## rhombohedral Co3 Cu1 Ti2 [R-3m, #166]
r2SCAN results
remark: doubtful: the cells may be in different spin or electronic states, so their differences needn't come from the stated change
E_f: -0.2 eV/atom

## cubic H6 Na1 Os1 Sc1 [F-43m, #216]
HSE06 results
E_f: -0.5 eV/atom